Relaxed structures from a DFT study of these cases:
- a Si dangling bond (backed by two N and one O) with As in place of the Si near the interface of Si2N2O on Si(001)
- a Si dangling bond (backed by two N and one O) near the interface of Si2N2O on Si(001)

They can include metastable forms and reference structures, such as a clean host or a free molecule. Learned potentials proposed many of the starting structures, and made any amorphous part.

A periodic cell (AsH7N50O25Si160, charge -2), relaxed in r2SCAN:
243
Lattice="11.5491 0 0 0 11.5491 0 -0.0578 0.2343 28.0609" pbc="T T T"
O 7.314 7.428 0.087
N 11.342 0.209 0.162
N 3.523 3.337 0.367
Si 9.517 3.913 0.724
Si 6.548 11.467 0.687
Si 1.398 0.338 0.891
Si 5.859 7.442 0.893
Si 1.388 7.808 0.859
Si 9.712 0.088 0.982
Si 5.127 3.662 0.963
Si 10.499 7.801 0.982
Si 2.106 4.047 1.142
Si 5.923 9.561 2.013
Si 1.901 9.817 2.04
Si 5.829 1.77 2.137
Si 9.659 5.863 2.086
Si 9.544 2.056 2.246
Si 9.75 9.658 2.242
Si 5.677 5.612 2.298
Si 1.972 6.02 2.333
Si 1.684 2.101 2.401
Si 3.908 9.739 3.358
Si 3.812 1.912 3.494
Si 7.715 5.769 3.503
Si 7.752 9.579 3.518
Si 7.647 1.972 3.599
Si 11.526 5.779 3.578
Si 0.09 9.744 3.607
Si 11.376 2.036 3.735
Si 3.851 5.911 3.703
Si 3.835 3.869 4.887
Si 7.712 3.9 4.936
Si 7.697 7.694 4.916
Si -0.001 7.761 4.913
Si 3.881 7.889 4.914
Si 7.695 11.543 4.887
Si 3.833 11.575 4.877
Si 11.515 0.068 5.008
Si 11.498 3.947 5.038
Si 5.762 0.051 6.247
Si 1.931 0.059 6.291
Si 1.934 3.885 6.285
Si 5.757 3.926 6.254
Si 9.619 7.747 6.296
Si 1.936 7.779 6.269
Si 5.78 7.794 6.3
Si 9.575 11.578 6.32
Si 9.578 3.919 6.356
Si 5.764 1.996 7.606
Si 1.939 5.825 7.613
Si 5.742 5.835 7.634
Si 1.923 1.981 7.654
Si 9.592 1.972 7.666
Si 9.595 5.838 7.688
Si 1.905 9.691 7.652
Si 5.766 9.717 7.657
Si 9.586 9.668 7.678
Si -0.015 1.986 9.004
Si 3.852 2.016 8.992
Si 7.662 2 9.011
Si 0.012 5.804 8.988
Si 3.825 5.814 9.013
Si 7.654 5.829 9.024
Si -0.014 9.688 9.02
Si 3.835 9.711 9.017
Si 7.664 9.716 9.046
Si 0.003 7.725 10.33
Si 3.825 7.752 10.332
Si -0.013 0.086 10.374
Si 3.836 0.12 10.366
Si 7.662 0.112 10.405
Si -0.007 3.896 10.397
Si 3.814 3.899 10.415
Si 7.661 3.899 10.412
Si 7.644 7.761 10.357
Si 9.609 7.731 11.64
Si 9.611 0.106 11.726
Si 1.916 0.167 11.726
Si 5.719 7.724 11.707
Si 1.917 7.761 11.697
Si 5.729 0.129 11.765
Si 1.892 3.899 11.811
Si 5.731 3.881 11.786
Si 9.609 3.892 11.759
Si 1.901 9.747 12.956
Si 5.689 9.68 12.982
Si 9.614 9.659 12.95
Si 5.739 5.814 13.113
Si 1.918 5.871 13.113
Si 9.57 5.859 13.057
Si 5.713 2.012 13.248
Si 9.65 1.985 13.175
Si 1.885 2.001 13.263
Si 7.656 9.554 14.212
Si 3.768 9.706 14.341
Si -0.009 9.83 14.28
Si 11.489 5.993 14.389
Si 7.724 1.947 14.527
Si 3.844 5.806 14.515
Si 7.669 5.781 14.47
Si 3.785 1.996 14.713
Si 11.507 2.046 14.694
Si 7.643 11.383 15.599
Si 3.762 7.813 15.719
Si 7.579 7.755 15.729
Si 11.512 8 15.664
Si -0.008 4.19 15.848
Si 7.808 3.895 15.903
Si 3.788 11.454 15.911
Si 11.423 11.5 15.939
Si 3.796 4.011 16.093
Si 9.537 8.232 16.898
Si 5.833 10.701 16.902
Si 1.837 7.879 17.077
Si 5.632 8.188 17.059
Si 5.885 3.677 17.226
Si 1.811 11.123 17.247
Si 9.351 11.129 17.166
Si 9.723 4.43 17.311
Si 1.785 4.659 17.322
O 9.285 1.01 18.019
N 1.668 6.317 18.029
N 1.886 9.463 17.975
N 9.074 9.599 18.049
N 6.079 2.203 18.269
H 10.056 3.369 18.287
O 5.296 7.271 18.425
O 1.475 3.531 18.499
Si 9.741 6.591 18.45
N 1.918 0.689 18.588
N 6.299 4.703 18.628
Si 6.144 0.505 18.732
N 8.23 7.164 19.082
Si 1.71 2.227 19.42
Si 5.484 5.986 19.42
Si 8.843 1.463 19.5
Si 6.635 3.274 19.508
Si 8.261 8.861 19.468
N 10.99 7.052 19.633
N 4.841 11.234 19.614
Si 3.298 0.364 19.697
Si 1.089 6.566 19.679
Si 1.628 9.469 19.677
N 7.486 0.487 19.885
H 7.89 6.685 19.91
O 6.777 9.396 19.931
N 3.356 2.069 19.962
N 8.234 3.023 19.975
N 4.091 5.144 19.993
O 0.046 9.667 20.015
N 2.076 7.923 20.328
O 10.116 1.178 20.464
N 2.487 10.658 20.584
Si 4.105 3.424 20.667
Si 10.804 8.413 20.699
O 5.698 3.133 20.845
N 1.322 5.324 20.782
O 6.241 6.5 20.824
Si 5.484 10.031 20.765
N 0.795 2.504 20.944
N 9.187 8.806 20.93
Si 2.983 5.484 21.241
N 4.686 8.614 21.448
Si 7.472 0.354 21.605
Si 10.84 2.077 21.612
Si 8.423 3.275 21.691
O 10.034 3.504 21.799
Si 1.327 3.917 21.796
Si 3.027 8.139 21.809
N 3.045 3.891 21.879
N 6.008 11.153 22.003
H 7.677 4.45 22.116
Si 5.872 7.466 22.111
O 11.467 8.185 22.16
Si 2.393 10.791 22.258
N 8.699 10.994 22.335
N 8.027 1.785 22.501
N 3.034 6.594 22.509
Si 8.641 9.31 22.473
N 7.13 8.491 22.745
O 3.599 11.707 22.731
O 1.069 11.47 22.835
N 2.473 9.265 22.945
N 10.745 1.437 23.24
Si 5.11 0.322 23.257
Si 9.128 0.722 23.42
N 5.141 2.047 23.373
H 6.027 2.533 23.406
N 0.799 4.282 23.439
N 5.366 6.382 23.447
H 6.75 8.822 23.635
Si 11.015 8.053 23.711
Si 0.822 1.102 23.914
O 7.919 6.017 23.85
N 10.479 6.471 23.899
N 9.674 9.119 23.899
N 2.193 2.158 23.976
Si 3.756 6.028 23.999
Si 3.871 2.645 24.313
Si 11.325 5.132 24.438
N 3.483 4.362 24.454
Si 6.5 5.963 24.607
Si 1.883 3.72 24.689
As 2.041 9.541 24.731
Si 9.181 5.91 24.814
N 0.739 8.194 24.823
N 5.375 11.359 24.846
N 8.515 11.564 24.907
N 9.895 4.347 25.031
H 5.076 10.444 25.245
O 6.52 4.475 25.252
Si 9.186 10.025 25.283
N 3.219 6.92 25.364
O 0.615 0.629 25.455
O 6.418 7.121 25.746
N 0.726 5.571 25.86
Si 1.545 7.074 25.851
N 4.14 2.12 25.971
Si 5.42 0.998 26.072
N 6.886 1.965 26.115
O 8.079 9.184 26.133
O 8.886 6.672 26.22
N 9.824 1.724 26.311
N 1.631 3.252 26.348
O 4.263 9.362 26.281
O 10.408 10.474 26.269
Si 8.268 0.984 26.369
Si 10.998 0.45 26.539
Si 9.791 3.421 26.454
Si 6.89 3.619 26.611
Si 7.67 7.697 26.597
Si 3.694 7.975 26.714
Si 2.952 2.45 27.152
Si 0.818 4.46 27.259
N 1.997 7.827 27.329
N 8.395 3.867 27.364
O 5.44 11.769 27.5
O 5.823 4.207 27.631
H 10 8.156 27.641
N 10.812 3.995 27.697
O 2.414 1.025 27.781
O 4.577 7.332 27.935
N 8.151 0.29 28

A periodic cell (AsH7N50O25Si160, charge -1, net moment 1 μB), relaxed in r2SCAN:
243
Lattice="11.5491 0 0 0 11.5491 0 -0.0578 0.2343 28.0609" pbc="T T T"
O 7.299 7.421 0.081
N 11.339 0.209 0.163
N 3.525 3.339 0.38
Si 9.517 3.916 0.715
Si 6.539 11.461 0.68
Si 1.403 7.818 0.85
Si 1.394 0.345 0.887
Si 5.843 7.416 0.878
Si 9.709 0.088 0.975
Si 5.131 3.665 0.962
Si 10.502 7.804 0.974
Si 2.104 4.055 1.137
Si 5.916 9.547 1.998
Si 1.899 9.823 2.042
Si 5.833 1.77 2.139
Si 9.66 5.867 2.086
Si 9.54 2.057 2.243
Si 9.751 9.659 2.237
Si 5.683 5.608 2.312
Si 1.976 6.026 2.33
Si 1.681 2.107 2.4
Si 3.907 9.742 3.358
Si 3.811 1.909 3.491
Si 7.722 5.764 3.515
Si 7.744 9.573 3.508
Si 7.648 1.973 3.603
Si 11.529 5.782 3.579
Si 0.087 9.747 3.606
Si 11.373 2.041 3.736
Si 3.851 5.911 3.703
Si 3.836 3.869 4.881
Si 7.718 3.896 4.942
Si 7.698 7.695 4.913
Si -0.003 7.764 4.91
Si 3.878 7.889 4.911
Si 7.695 11.539 4.88
Si 3.832 11.576 4.875
Si 11.513 0.071 5.005
Si 11.499 3.95 5.038
Si 5.762 0.051 6.243
Si 1.929 0.058 6.288
Si 1.935 3.882 6.28
Si 5.757 3.928 6.251
Si 9.618 7.747 6.295
Si 1.934 7.78 6.267
Si 5.779 7.796 6.296
Si 9.574 11.576 6.318
Si 9.582 3.918 6.36
Si 5.766 1.998 7.604
Si 1.942 5.822 7.61
Si 5.74 5.836 7.635
Si 1.924 1.981 7.651
Si 9.593 1.97 7.668
Si 9.595 5.837 7.691
Si 1.902 9.691 7.654
Si 5.768 9.719 7.658
Si 9.586 9.669 7.685
Si -0.014 1.982 9.001
Si 3.851 2.015 8.989
Si 7.661 2.002 9.009
Si 0.016 5.8 8.985
Si 3.826 5.815 9.011
Si 7.654 5.832 9.025
Si -0.014 9.686 9.023
Si 3.834 9.712 9.016
Si 7.662 9.719 9.05
Si 0.005 7.719 10.326
Si 3.825 7.753 10.331
Si 3.837 0.123 10.365
Si 7.66 0.117 10.405
Si -0.007 3.892 10.393
Si 3.816 3.9 10.411
Si 7.66 3.899 10.408
Si 7.643 7.763 10.356
Si -0.014 11.634 10.372
Si 9.61 7.73 11.636
Si 9.611 0.106 11.728
Si 1.915 0.163 11.727
Si 5.719 7.727 11.708
Si 1.918 7.76 11.696
Si 5.726 0.129 11.771
Si 1.892 3.897 11.812
Si 5.731 3.882 11.788
Si 9.609 3.893 11.759
Si 9.617 9.657 12.948
Si 1.901 9.743 12.957
Si 5.69 9.68 12.985
Si 5.739 5.816 13.114
Si 1.916 5.872 13.114
Si 9.567 5.86 13.055
Si 9.649 1.984 13.176
Si 1.885 1.999 13.263
Si 5.714 2.014 13.253
Si 7.659 9.551 14.208
Si 3.768 9.705 14.339
Si -0.009 9.831 14.278
Si 11.484 5.996 14.386
Si 7.725 1.945 14.527
Si 3.843 5.805 14.512
Si 7.668 5.78 14.467
Si 3.783 1.993 14.71
Si 11.507 2.046 14.689
Si 7.645 11.378 15.598
Si 3.76 7.812 15.718
Si 7.58 7.755 15.728
Si 11.511 8.003 15.664
Si -0.013 4.197 15.847
Si 7.806 3.893 15.904
Si 3.787 11.45 15.91
Si 11.421 11.502 15.936
Si 3.794 4.01 16.093
Si 9.535 8.23 16.902
Si 5.834 10.702 16.905
Si 1.834 7.88 17.079
Si 5.632 8.184 17.059
Si 5.885 3.678 17.233
Si 1.809 11.125 17.25
Si 9.35 11.13 17.171
Si 9.72 4.426 17.317
Si 1.779 4.659 17.328
O 9.281 1.01 18.019
N 1.665 6.317 18.022
N 1.881 9.463 17.967
N 9.074 9.598 18.043
N 6.079 2.204 18.264
H 10.061 3.357 18.279
O 5.294 7.268 18.418
O 1.462 3.528 18.492
Si 9.742 6.591 18.456
N 1.917 0.698 18.577
N 6.298 4.704 18.626
Si 6.146 0.508 18.738
N 8.23 7.166 19.076
Si 1.705 2.23 19.424
Si 5.482 5.987 19.422
Si 8.843 1.463 19.505
Si 6.635 3.274 19.51
Si 8.259 8.862 19.471
N 10.991 7.05 19.63
N 4.842 11.237 19.611
Si 3.299 0.369 19.692
Si 1.092 6.568 19.683
Si 1.627 9.468 19.674
N 7.485 0.489 19.887
H 7.882 6.686 19.902
O 6.775 9.399 19.921
N 3.354 2.074 19.955
N 8.235 3.025 19.971
N 4.09 5.145 19.992
O 0.045 9.662 20.007
N 2.08 7.922 20.318
O 10.119 1.179 20.462
N 2.486 10.662 20.566
Si 4.103 3.425 20.668
Si 10.803 8.413 20.701
O 5.696 3.13 20.842
N 1.325 5.325 20.781
O 6.246 6.503 20.817
Si 5.483 10.03 20.768
N 0.792 2.509 20.944
N 9.186 8.809 20.927
Si 2.985 5.487 21.246
N 4.687 8.611 21.444
Si 7.466 0.356 21.61
Si 10.838 2.079 21.616
Si 8.422 3.279 21.691
O 10.032 3.507 21.796
Si 1.327 3.921 21.8
Si 3.026 8.145 21.811
N 3.045 3.893 21.88
N 6.004 11.15 22.007
H 7.674 4.455 22.108
Si 5.873 7.464 22.109
O 11.461 8.182 22.16
Si 2.381 10.798 22.242
N 8.697 10.997 22.335
N 8.025 1.788 22.5
N 3.033 6.599 22.512
Si 8.64 9.312 22.475
N 7.131 8.489 22.742
O 3.593 11.708 22.714
O 1.062 11.502 22.798
N 2.448 9.275 22.919
N 10.739 1.444 23.245
Si 5.096 0.308 23.266
Si 9.126 0.725 23.42
N 5.143 2.034 23.383
H 6.033 2.514 23.414
N 0.801 4.29 23.443
N 5.37 6.374 23.438
H 6.75 8.819 23.633
Si 11.017 8.06 23.717
O 7.923 6.006 23.849
Si 0.821 1.105 23.909
N 10.48 6.477 23.903
N 9.672 9.123 23.898
N 2.194 2.16 23.979
Si 3.761 6.036 24.003
Si 3.873 2.649 24.312
Si 11.332 5.145 24.445
N 3.486 4.366 24.452
Si 6.502 5.949 24.598
Si 1.887 3.724 24.688
As 2.034 9.557 24.722
Si 9.184 5.913 24.817
N 0.735 8.205 24.83
N 5.342 11.343 24.861
N 8.51 11.565 24.908
N 9.905 4.353 25.037
O 6.518 4.461 25.247
Si 9.18 10.024 25.283
H 5.072 10.424 25.286
N 3.236 6.932 25.369
O 0.611 0.635 25.453
O 6.413 7.099 25.742
Si 1.563 7.096 25.85
N 0.734 5.591 25.867
N 4.14 2.131 25.975
Si 5.41 0.997 26.071
N 6.881 1.959 26.119
O 8.072 9.184 26.133
O 8.881 6.676 26.221
N 9.819 1.723 26.32
O 10.399 10.475 26.276
Si 8.264 0.982 26.368
N 1.635 3.263 26.351
O 4.45 9.304 26.413
Si 10.995 0.449 26.535
Si 9.795 3.421 26.453
Si 6.889 3.614 26.607
Si 7.654 7.696 26.589
Si 3.74 7.96 26.733
Si 2.953 2.458 27.152
Si 0.819 4.474 27.253
N 2.019 7.847 27.331
N 8.396 3.867 27.363
O 5.421 0.243 27.513
O 5.831 4.208 27.635
H 10.001 8.149 27.634
N 10.816 3.998 27.7
O 2.413 1.034 27.786
N 8.144 0.287 28.004
O 4.547 7.22 27.973

A periodic cell (AsH7N50O25Si160), relaxed in r2SCAN:
243
Lattice="11.5491 0 0 0 11.5491 0 -0.0578 0.2343 28.0609" pbc="T T T"
O 7.348 7.468 0.105
N 11.333 0.217 0.17
N 3.503 3.329 0.366
Si 9.493 3.909 0.72
Si 6.541 11.48 0.671
Si 1.387 0.324 0.899
Si 5.103 3.695 0.927
Si 5.883 7.623 0.867
Si 1.352 7.763 0.903
Si 9.705 0.093 0.986
Si 10.468 7.804 0.995
Si 2.077 4.021 1.144
Si 1.896 9.799 2.042
Si 5.816 1.805 2.107
Si 9.617 5.866 2.082
Si 5.961 9.64 2.097
Si 9.529 2.059 2.25
Si 5.583 5.706 2.191
Si 9.754 9.671 2.256
Si 1.67 2.083 2.413
Si 1.919 5.98 2.364
Si 3.897 9.753 3.378
Si 3.807 1.914 3.485
Si 7.641 5.811 3.45
Si 7.626 1.986 3.59
Si 11.471 5.773 3.598
Si 7.782 9.616 3.571
Si 0.091 9.744 3.619
Si 11.36 2.039 3.744
Si 3.822 5.927 3.691
Si 3.826 0.042 4.884
Si 3.83 3.879 4.869
Si 7.67 3.933 4.898
Si 7.68 7.702 4.915
Si 11.531 7.762 4.919
Si 3.865 7.894 4.917
Si 7.697 11.579 4.912
Si 11.51 0.072 5.014
Si 11.474 3.945 5.05
Si 5.741 3.935 6.249
Si 1.924 0.07 6.296
Si 5.755 0.06 6.256
Si 1.926 3.893 6.272
Si 9.54 3.934 6.339
Si 9.601 7.747 6.3
Si 1.922 7.784 6.273
Si 5.766 7.801 6.302
Si 9.576 11.593 6.336
Si 5.758 2.008 7.61
Si 1.937 5.825 7.613
Si 5.733 5.84 7.638
Si 1.92 1.995 7.653
Si 9.578 1.994 7.668
Si 9.584 5.838 7.692
Si 1.896 9.697 7.657
Si 5.76 9.723 7.665
Si 9.574 9.674 7.687
Si 3.845 2.022 8.995
Si 7.654 2.006 9.015
Si 11.527 2 8.998
Si 0.009 5.8 8.984
Si 3.821 5.817 9.016
Si 7.647 5.833 9.03
Si 3.827 9.714 9.022
Si 11.527 9.69 9.022
Si 7.655 9.721 9.057
Si 0.003 7.721 10.324
Si 3.823 7.754 10.334
Si -0.02 0.094 10.366
Si 3.834 0.127 10.368
Si 7.657 0.119 10.41
Si -0.007 3.899 10.4
Si 3.815 3.904 10.419
Si 7.659 3.901 10.415
Si 7.641 7.764 10.361
Si 9.611 7.729 11.638
Si 9.612 0.107 11.73
Si 1.911 0.165 11.725
Si 5.718 7.725 11.712
Si 1.915 7.759 11.696
Si 5.725 0.129 11.776
Si 1.892 3.899 11.818
Si 5.732 3.882 11.795
Si 9.61 3.893 11.765
Si 9.622 9.656 12.949
Si 1.904 9.743 12.956
Si 5.694 9.677 12.989
Si 5.744 5.815 13.12
Si 1.92 5.872 13.118
Si 9.572 5.86 13.06
Si 9.654 1.983 13.182
Si 1.888 1.998 13.265
Si 5.718 2.011 13.259
Si 7.666 9.545 14.209
Si 3.771 9.7 14.341
Si -0.002 9.826 14.281
Si 11.49 5.993 14.391
Si 7.732 1.941 14.532
Si 3.849 5.802 14.515
Si 7.675 5.778 14.473
Si 3.787 1.988 14.713
Si 11.515 2.041 14.695
Si 7.657 11.37 15.598
Si 3.773 7.806 15.723
Si 7.595 7.751 15.735
Si -0.024 7.998 15.67
Si 7.818 3.891 15.909
Si -0.001 4.193 15.852
Si 3.795 11.443 15.912
Si 11.435 11.494 15.942
Si 3.805 4.006 16.094
Si 9.553 8.223 16.91
Si 5.844 10.695 16.9
Si 1.851 7.87 17.085
Si 5.646 8.18 17.065
Si 5.896 3.675 17.234
Si 9.364 11.121 17.171
Si 9.736 4.419 17.324
Si 1.795 4.651 17.331
Si 1.824 11.108 17.257
O 9.296 1.011 18.008
N 1.687 6.31 18.036
N 1.9 9.448 17.983
N 9.096 9.591 18.056
N 6.09 2.198 18.268
H 10.077 3.351 18.288
O 5.313 7.271 18.435
O 1.481 3.516 18.496
Si 9.764 6.581 18.463
N 1.933 0.673 18.594
N 6.306 4.699 18.632
Si 6.159 0.5 18.73
N 8.253 7.153 19.092
Si 1.725 2.214 19.418
Si 5.498 5.985 19.43
Si 8.856 1.462 19.491
Si 6.645 3.269 19.512
Si 8.288 8.849 19.479
N 11.015 7.044 19.644
N 4.858 11.221 19.61
Si 3.317 0.356 19.701
Si 1.113 6.558 19.691
Si 1.65 9.455 19.687
N 7.505 0.479 19.877
H 7.911 6.673 19.919
O 6.803 9.385 19.935
N 3.372 2.064 19.957
N 8.245 3.02 19.974
N 4.106 5.145 20.008
O 0.07 9.658 20.03
N 2.099 7.916 20.354
O 10.127 1.17 20.455
N 2.51 10.644 20.591
Si 4.118 3.42 20.667
Si 10.835 8.402 20.716
O 5.71 3.124 20.849
N 1.338 5.313 20.79
O 6.263 6.489 20.836
Si 5.504 10.016 20.757
N 0.812 2.486 20.941
N 9.216 8.788 20.943
Si 2.996 5.479 21.257
N 4.71 8.602 21.454
Si 7.498 0.34 21.594
Si 10.851 2.068 21.602
Si 8.436 3.268 21.691
O 10.048 3.496 21.796
Si 1.344 3.898 21.789
Si 3.053 8.138 21.843
N 3.06 3.881 21.886
N 6.029 11.143 21.991
H 7.696 4.442 22.131
Si 5.896 7.46 22.116
O -0.04 8.185 22.182
Si 2.426 10.795 22.259
N 8.718 10.98 22.34
N 8.041 1.772 22.496
N 3.038 6.586 22.536
Si 8.673 9.296 22.482
O 3.614 0.208 22.689
N 7.156 8.486 22.752
O 1.089 11.438 22.859
N 2.562 9.289 23.004
Si 5.129 0.342 23.212
N 10.757 1.423 23.229
Si 9.139 0.715 23.415
N 5.166 2.053 23.392
H 6.045 2.551 23.43
N 0.8 4.247 23.433
N 5.374 6.388 23.469
H 6.767 8.842 23.627
Si 11.067 8.051 23.734
Si 0.821 1.096 23.909
O 7.936 6.054 23.867
N 10.513 6.476 23.927
N 9.719 9.117 23.914
N 2.2 2.136 23.979
Si 3.769 5.991 24.007
Si 3.871 2.623 24.314
Si 11.308 5.085 24.412
N 3.486 4.331 24.462
Si 6.516 5.963 24.616
Si 1.881 3.696 24.693
As 1.992 9.666 24.744
Si 9.197 5.925 24.826
N 0.828 8.176 24.848
N 5.386 11.359 24.806
N 8.519 11.559 24.908
N 9.867 4.339 25.018
H 5.183 10.414 25.106
O 6.542 4.46 25.228
Si 9.199 10.025 25.284
N 3.218 6.814 25.417
O 0.594 0.659 25.459
N 0.704 5.501 25.846
O 6.428 7.103 25.783
O 3.457 9.371 25.812
Si 1.523 6.975 25.861
N 4.132 2.08 25.98
Si 5.415 0.969 26.068
N 6.865 1.946 26.141
O 8.074 9.181 26.115
O 8.912 6.673 26.244
N 9.805 1.727 26.32
O 10.412 10.476 26.283
Si 8.261 0.974 26.371
N 1.625 3.215 26.353
Si 9.763 3.422 26.449
Si 10.987 0.462 26.545
Si 6.872 3.613 26.6
Si 7.695 7.694 26.609
Si 3.533 7.973 26.657
Si 2.944 2.423 27.157
Si 0.799 4.411 27.261
N 8.369 3.867 27.366
N 1.964 7.681 27.382
O 5.452 11.647 27.454
O 5.786 4.229 27.585
H 10.006 8.182 27.645
N 10.785 3.989 27.695
O 4.696 8.012 27.748
O 2.421 0.998 27.801
N 8.145 0.283 28.006

A periodic cell (AsH7N50O25Si160, charge -3, net moment 1 μB), relaxed in r2SCAN:
243
Lattice="11.5491 0 0 0 11.5491 0 -0.0578 0.2343 28.0609" pbc="T T T"
O 7.302 7.418 0.078
N 11.341 0.209 0.159
N 3.525 3.334 0.366
Si 9.518 3.914 0.725
Si 6.545 11.461 0.693
Si 1.397 0.338 0.891
Si 5.847 7.414 0.889
Si 1.402 7.812 0.851
Si 9.711 0.085 0.982
Si 5.13 3.655 0.967
Si 10.51 7.799 0.976
Si 2.11 4.049 1.142
Si 5.915 9.546 2
Si 1.901 9.818 2.041
Si 5.83 1.763 2.142
Si 9.668 5.863 2.084
Si 9.545 2.055 2.243
Si 9.75 9.653 2.237
Si 5.691 5.597 2.308
Si 1.979 6.024 2.329
Si 1.687 2.101 2.399
Si 3.911 9.739 3.354
Si 3.812 1.913 3.495
Si 7.727 5.765 3.506
Si 7.747 9.573 3.505
Si 7.649 1.971 3.599
Si 11.533 5.782 3.575
Si 0.089 9.742 3.605
Si 11.378 2.034 3.731
Si 3.857 5.909 3.702
Si 3.835 3.869 4.891
Si 7.718 3.897 4.938
Si 7.7 7.694 4.915
Si 0.001 7.761 4.916
Si 3.885 7.888 4.913
Si 7.695 11.537 4.882
Si 3.835 11.573 4.876
Si 11.517 0.067 5.006
Si 11.503 3.946 5.034
Si 5.765 0.051 6.246
Si 1.933 0.058 6.291
Si 1.935 3.885 6.287
Si 5.76 3.927 6.255
Si 9.62 7.749 6.295
Si 1.94 7.779 6.269
Si 5.783 7.795 6.3
Si 9.576 11.576 6.317
Si 9.585 3.917 6.356
Si 5.766 1.995 7.604
Si 1.938 5.827 7.613
Si 5.744 5.837 7.632
Si 1.908 9.691 7.649
Si 1.924 1.98 7.654
Si 9.596 1.97 7.664
Si 9.596 5.839 7.684
Si 5.768 9.716 7.654
Si 9.588 9.667 7.674
Si -0.013 1.986 9.006
Si 3.854 2.016 8.992
Si 7.664 2.001 9.01
Si 0.011 5.808 8.989
Si 3.825 5.815 9.013
Si 7.655 5.829 9.021
Si -0.012 9.69 9.017
Si 3.838 9.712 9.016
Si 7.667 9.716 9.042
Si 0.003 7.73 10.332
Si 3.826 7.754 10.333
Si -0.011 0.086 10.376
Si 3.837 0.118 10.365
Si 7.662 0.111 10.402
Si -0.007 3.9 10.398
Si 3.814 3.9 10.415
Si 7.662 3.9 10.412
Si 7.645 7.762 10.356
Si 9.609 7.734 11.641
Si 9.611 0.108 11.724
Si 1.919 0.171 11.725
Si 5.72 7.725 11.705
Si 1.917 7.765 11.697
Si 5.731 0.132 11.76
Si 1.892 3.902 11.807
Si 5.731 3.881 11.782
Si 9.609 3.894 11.757
Si 5.689 9.682 12.98
Si 9.612 9.662 12.951
Si 1.901 9.751 12.956
Si 5.739 5.814 13.111
Si 1.919 5.872 13.111
Si 9.57 5.86 13.057
Si 5.712 2.013 13.244
Si 9.649 1.987 13.172
Si 1.884 2.005 13.261
Si 7.654 9.558 14.215
Si 3.769 9.709 14.342
Si -0.01 9.832 14.28
Si 11.491 5.993 14.389
Si 7.721 1.951 14.528
Si 3.844 5.808 14.517
Si 7.668 5.784 14.471
Si 3.786 2 14.715
Si 11.505 2.048 14.695
Si 7.64 11.39 15.6
Si 3.762 7.816 15.719
Si 7.577 7.757 15.729
Si 11.508 8 15.66
Si -0.008 4.188 15.848
Si 7.808 3.897 15.903
Si 3.787 11.46 15.911
Si 11.419 11.503 15.938
Si 3.793 4.014 16.092
Si 9.536 8.236 16.895
Si 5.83 10.702 16.901
Si 1.834 7.881 17.072
Si 5.631 8.193 17.058
Si 5.883 3.675 17.221
Si 1.808 11.127 17.243
Si 9.348 11.132 17.164
Si 9.722 4.436 17.308
Si 1.785 4.663 17.317
O 9.281 1.01 18.024
N 1.664 6.321 18.028
N 1.881 9.466 17.972
N 9.07 9.603 18.049
N 6.076 2.202 18.271
H 10.051 3.378 18.289
Si 9.74 6.597 18.448
O 5.294 7.271 18.424
O 1.476 3.539 18.501
N 1.914 0.697 18.584
N 6.295 4.702 18.628
Si 6.142 0.504 18.732
N 8.228 7.168 19.082
Si 1.706 2.233 19.418
Si 5.482 5.987 19.417
Si 8.838 1.462 19.504
Si 6.629 3.274 19.508
Si 8.258 8.865 19.467
N 10.988 7.054 19.635
N 4.84 11.239 19.618
Si 3.295 0.368 19.691
Si 1.088 6.571 19.677
Si 1.628 9.469 19.673
N 7.481 0.487 19.891
H 7.888 6.688 19.91
O 6.775 9.398 19.937
N 3.352 2.073 19.963
N 8.228 3.022 19.977
N 4.089 5.147 19.994
O 0.047 9.668 20.02
N 2.078 7.924 20.324
O 10.111 1.181 20.468
N 2.489 10.66 20.572
Si 4.1 3.428 20.666
Si 10.802 8.414 20.701
O 5.693 3.134 20.846
N 1.32 5.331 20.784
O 6.241 6.501 20.821
Si 5.48 10.032 20.769
N 0.788 2.514 20.942
N 9.185 8.812 20.929
Si 2.981 5.49 21.243
N 4.684 8.614 21.451
Si 7.463 0.355 21.61
Si 10.835 2.083 21.615
Si 8.415 3.276 21.691
O 10.025 3.509 21.801
Si 1.324 3.924 21.797
Si 3.022 8.146 21.812
N 3.041 3.896 21.878
N 6.002 11.149 22.011
H 7.667 4.45 22.114
Si 5.87 7.464 22.108
O 11.458 8.181 22.163
Si 2.379 10.795 22.246
N 8.693 10.996 22.337
N 8.02 1.787 22.504
N 3.033 6.599 22.512
Si 8.639 9.311 22.473
N 7.132 8.484 22.746
O 3.59 11.698 22.734
O 1.06 11.505 22.794
N 2.44 9.272 22.923
N 10.736 1.445 23.244
Si 5.098 0.307 23.27
Si 9.123 0.725 23.422
N 5.137 2.034 23.378
H 6.026 2.514 23.412
N 0.8 4.289 23.441
N 5.369 6.372 23.438
H 6.758 8.802 23.644
Si 11.014 8.056 23.717
O 7.923 6.001 23.846
Si 0.817 1.106 23.907
N 10.478 6.473 23.901
N 9.671 9.121 23.898
N 2.19 2.161 23.975
Si 3.759 6.032 24.001
Si 3.868 2.645 24.313
Si 11.332 5.143 24.446
N 3.485 4.363 24.451
Si 6.502 5.949 24.598
Si 1.883 3.724 24.69
As 2.021 9.555 24.725
Si 9.183 5.907 24.815
N 0.73 8.196 24.832
N 5.354 11.345 24.862
N 8.51 11.564 24.907
N 9.904 4.35 25.035
O 6.518 4.464 25.248
Si 9.181 10.025 25.283
H 5.077 10.426 25.283
O 0.608 0.635 25.448
N 3.237 6.928 25.365
O 6.418 7.106 25.735
N 0.739 5.582 25.863
Si 1.565 7.09 25.851
N 4.137 2.122 25.97
Si 5.415 0.997 26.076
N 6.884 1.961 26.111
O 8.075 9.182 26.13
O 8.881 6.673 26.216
N 9.82 1.724 26.311
N 1.63 3.256 26.347
O 10.405 10.475 26.267
Si 8.265 0.983 26.372
O 4.433 9.308 26.38
Si 10.996 0.451 26.537
Si 9.794 3.421 26.455
Si 6.89 3.613 26.61
Si 7.659 7.695 26.592
Si 3.739 7.962 26.729
Si 2.95 2.451 27.152
Si 0.822 4.466 27.26
N 2.024 7.844 27.327
N 8.396 3.867 27.36
O 5.431 0.242 27.514
O 5.823 4.196 27.631
H 10.001 8.151 27.637
N 10.815 3.997 27.696
O 2.409 1.025 27.775
N 8.149 0.287 27.998
O 4.561 7.234 27.959
